crystal & space group & method & remark & result \\
\hline
Tl$_2$PdClBr$_3$ & Amm2 & r2SCAN+SOC & - & formation energy -0.85 eV/atom \\
Ba$_2$CaSe$_3$ & P$\bar{3}$m1 & LDA & - & formation energy -2.04 eV/atom \\
CdHg$_2$MnS$_4$ & Cm & LDA & not the ground state & formation energy -0.44 eV/atom \\
Zn5Se3STe & Cm & GW (G0W0@HSE06) & - & calculated E$_{gap}$ 2.55 eV \\